According to DFT-LDA, In4SbAs3 [P-43m, cubic] (remark: doubtful: it includes the strain energy of another functional's geometry) has an E_mix (ref. InSb and InAs, both F-43m) of 17.32 meV atom⁻¹.